Computed values

Task: estimate the SCAN+rVV10 result for Li2BaCaSbAs (C2/m, #12) (remark: doubtful: it includes the strain energy of another functional's geometry).
Answer: formation enthalpy -1.11 eV/atom

Task: estimate the DFT (r2SCAN) result for CdB2C2 (Pnnm, #58).
Answer: formation enthalpy 0.20 eV/atom

Q: What does PET-MAD-S 1.6 (machine-learned potential) give for Ca2N2Se (C2/c, #15)?
A: The formation enthalpy is -1.24 eV/atom.

Q: What does DFT-LDA give for TlSbCl6 (C2/m, #12) (remark: doubtful: it includes the strain energy of another functional's geometry)?
A: The formation enthalpy is -0.92 eV/atom.

Task: estimate the hybrid DFT (HSE06) result for Ti2MoAl (Fm-3m, #225) (remark: doubtful: it includes the strain energy of another functional's geometry).
Answer: formation enthalpy -0.36 eV/atom

Q: What does optB88-vdW give for Ni4PtAl5 (P4/mmm, #123) (remark: doubtful: it includes the strain energy of another functional's geometry)?
A: The formation enthalpy is -0.70 eV/atom.

Q: What does rVV10 give for BiSb3SeTe5 (Pm, #6)?
A: The formation enthalpy is -0.17 eV/atom.

Q: What does PET-MAD-S 1.6 (machine-learned potential) give for ordered BaGa1.5Al0.5 (Cm, #8)?
A: The formation enthalpy is -0.51 eV/atom.

Q: What does hybrid DFT (HSE06) give for Fe4Si3Ge (Im-3m)?
A: The formation enthalpy is 0.19 eV/atom.

Task: estimate the DFT (r2SCAN) result for TiGeO4 (P2_1/c, #14).
Answer: formation enthalpy -2.57 eV/atom

Q: What does PET-OMat-S (machine-learned potential) give for In5N3As2 (R3m)?
A: The formation enthalpy is 0.13 eV/atom.

Task: estimate the SOGGA11 result for Tl3TaS4 (I-43m).
Answer: formation enthalpy -0.71 eV/atom

Q: What does DFT (r2SCAN) give for Ti3Ta3Si4 (Amm2, #38)?
A: The formation enthalpy is -0.77 eV/atom.

Task: estimate the DFT (r2SCAN) result for CaYZn4 (F-43m).
Answer: formation enthalpy -0.32 eV/atom

Q: What does SevenNet-l3i5 (machine-learned potential) give for Mo2Ru3Ni (P-6m2)?
A: The formation enthalpy is 0.11 eV/atom.

Task: estimate the AM05 result for CsK2InCl6 (R3, #146) (remark: doubtful: it includes the strain energy of another functional's geometry).
Answer: formation enthalpy -1.63 eV/atom

Q: What does DFT (PBEsol) give for Zr4N2SbS (P-6m2, #187)?
A: The formation enthalpy is -1.55 eV/atom.

Task: estimate the DFT (r2SCAN) result for ordered In0.5Ga0.5Te (I4/mcm, #140).
Answer: formation enthalpy -0.36 eV/atom

Task: estimate the DFT-LDA result for CuNb2Sb3 (P-4m2, #115).
Answer: formation enthalpy -0.23 eV/atom

Task: estimate the SevenNet-l3i5 (machine-learned potential) result for ZnSnAsSb (R3m, #160).
Answer: formation enthalpy -0.11 eV/atom

Task: estimate the DFT (PBEsol) result for Ni2AuSn (Fm-3m).
Answer: formation enthalpy -0.15 eV/atom

Task: estimate the DFT-LDA result for Ta2FeCoCu4 (Cmmm, #65) (remark: doubtful: it includes the strain energy of another functional's geometry).
Answer: formation enthalpy -0.03 eV/atom

Q: What does optB86b-vdW give for YCu4Ag (F-43m, #216)?
A: The formation enthalpy is -0.25 eV/atom.

Task: estimate the DFT-LDA result for AsP3O4F4 (P1, #1) (remark: doubtful: it includes the strain energy of another functional's geometry).
Answer: formation enthalpy -1.94 eV/atom

Q: What does SevenNet-0 (machine-learned potential) give for ZrCuSi (P-6m2, #187)?
A: The formation enthalpy is -0.63 eV/atom.

Q: What does DFT (PBEsol) give for La2AuO2 (I4/mmm, #139)?
A: The formation enthalpy is -2.55 eV/atom.

Task: estimate the PET-OMAD-S (machine-learned potential) result for Ca3Pd2 (Immm, #71).
Answer: formation enthalpy -0.54 eV/atom

Q: What does DFT (PBEsol) give for TiW3Si8 (Pmmm, #47)?
A: The formation enthalpy is -0.48 eV/atom.

Task: estimate the PET-OMat-S (machine-learned potential) result for BaLaAuGa (F-43m, #216).
Answer: formation enthalpy -0.51 eV/atom

Q: What does vdW-DF-cx give for W2Ru2CN (Pm) (remark: doubtful: it includes the strain energy of another functional's geometry)?
A: The formation enthalpy is 0.07 eV/atom.

Task: estimate the r²SCAN+SOC result for PdSnSb2 (Cmmm, #65).
Answer: formation enthalpy -0.12 eV/atom

Q: What does hybrid DFT (HSE06) give for AgAuIn2Bi2 (F222) (remark: doubtful: it relaxed to a cell whose proportions differ from the given one's by over 8%)?
A: The formation enthalpy is -0.01 eV/atom.